Computed values

[PBEsol] BaSrHf2O6 in Amm2: density = 7.982 g/cm³, mean distance to the nearest neighbour = 2.227 Å, lattice constant a = 8.262 Å, lattice constant b = 5.843 Å, lattice constant c = 5.843 Å, mean distance from the Hf site to its 6 nearest neighbours = 2.066 Å
[GFN1-xTB (tight binding)] monoclinic NbW3S3Se5 in Cm, -1.5% uniaxial deformation along [001]: volume = 17.6 Å³ per atom
[r2SCAN] rock-salt NaCl in Fm-3m: calculated smallest direct gap = 6.058 eV [expt.: band gap 8.7 eV (single crystal, direct)]
[PBEsol] monoclinic GeSi5 in C2/m, -2% uniaxial deformation along [010]: calculated smallest direct gap = 0.502 eV